First-principles data

[HSE06 hybrid DFT] Zr6CrAs2 [P-62m], at 20 GPa: theoretical band-gap energy = 0.0 eV
[HSE06 hybrid DFT] WIr2Co [Ama2, No. 40]: theoretical band-gap energy = 0.0 eV
[rev-vdW-DF2] NbMoWSSe5 [Cm, No. 8], +3.6% equibiaxial strain in (001), other strain components zero: theoretical band-gap energy = 0.0 eV
[r2SCAN meta-GGA] CdHgSe2 [R3m, No. 160]: theoretical band-gap energy = 0.0 eV
[HSE06 hybrid DFT] inverse perovskite Sr3GeO [Pnma, No. 62], under an applied pressure of 2 GPa: theoretical band-gap energy = 0.8 eV
[WC] SiGe [P3m1, No. 156]: theoretical band-gap energy = 0.4 eV [experiment: Si0.5Ge0.5 (alloy, amorphous): optical gap = 1.43 eV (film, hydrogenated a-Si,Ge:H, about 50 at.% Ge, magnetron sputtered, Tauc plot)]
[DFT (PBEsol)] Pt6Al [R-3]: theoretical band-gap energy = 0.0 eV
[r2SCAN meta-GGA] Ag4Cu5Al3 [P3m1, No. 156]: theoretical band-gap energy = 0.0 eV
[r2SCAN meta-GGA] Cu5Au2Al [I4/mmm, No. 139]: theoretical band-gap energy = 0.0 eV
[HISS] NiS2 [P6_3mc, No. 186]: theoretical band-gap energy = 0.0 eV [experiment: NiS2 (vaesite, Pa-3): band gap = 0.3 eV (300 K, approximate value)]
[HSE06 hybrid DFT] BaAg2 [Imma, No. 74], at the lattice parameters of BaZn2: theoretical band-gap energy = 0.0 eV
[AM05] Ca3TaO6 [C2/m], +4.5% biaxial strain in the (100) plane, other dimensions held: theoretical band-gap energy = 0.0 eV
[HSE06 hybrid DFT] MgGeAl2In2Te8 [Cm, No. 8]: theoretical band-gap energy = 0.0 eV
[revPBE0] Cd2Hg2SeTe3 [Amm2, No. 38]: theoretical band-gap energy = 1.1 eV
[r2SCAN+D3(BJ)] GaAl2B2As5 [R3m]: theoretical band-gap energy = 0.5 eV
[DD-r2SCANH] Rb5CuO2Te [P4/mmm]: theoretical band-gap energy = 3.3 eV